Computed values

compound; symmetry; system; expt.; method; remark; result
monoclinic Na₃LiTa₂Nb₂O₁₂; Cm; -; -; PBE; -; energy of mixing ΔE_mix (reference states: Li₂TaNbO₆ and Na₂TaNbO₆, both in space group Amm2) 1.588 meV atom⁻¹
hexagonal tantalum(III) nitride (TaN); P6₃/mmc; Mn-for-Ta substitution (site 1 of 2), 1 in 16; -; PET-OMat-S (machine-learned potential); -; substitution energy 2.19 eV
orthorhombic hafnium(IV) oxide (HfO₂); P2₁2₁2; N-for-O substitution (site 3 of 3), 12.5% N; -; PBE; -; "total spin moment per cell 1 Bohr magnetons; largest single-site spin moment (m_max) 0.846 Bohr magnetons"
γ-GaSe; R3m; sheet, 2 layers; GaSe (phase not stated): ionisation energy = 5.4 eV; r2SCAN+D4; -; ionization potential (IP) 5.72 eV
trigonal ordered SnSe₀.₅S₁.₅; P3̄m1; two-dimensional structure, 3 layers; -; PBE0@PBE; -; theoretical smallest direct gap 2.649 eV
(112̄0) trigonal TaWMo surface; P3m1; 11.3 Å film; -; PBE; -; workfunction 4.62 eV
(110) zinc-blende ZnO surface; -; 11.5 Å film; -; PW91; doubtful: it includes the strain energy of another functional's geometry; surface formation energy 0.89 J m⁻²
(010) monoclinic Cd₂Hg₃Se₂Te₃ surface; Cm; 9.2 Å film; -; HSEsol; -; theoretical Eg 1.53 eV
rhombohedral ordered Mg₀.₅Zn₀.₅Te; R3m; Li-for-Zn substitution, 1 in 7; -; MACE-MPA-0+D3(BJ) (machine-learned potential); -; substitution energy -0.69 eV
GeBi2Sb2Te7; P3m1; Br substituting for Te (site 5 of 7), 1 in 21; -; rev-vdW-DF2; doubtful; substitution energy -0.36 eV
orthorhombic Sn₃ZnO₄; Pmm2; two-dimensional structure, 2 layers; -; LDA; doubtful; ionization potential (IP) 4.77 eV
(112̄0) trigonal BeZn₂S₃ surface; P3m1; 5.5 Å film; -; LAK; -; ionization potential (IP) 6.56 eV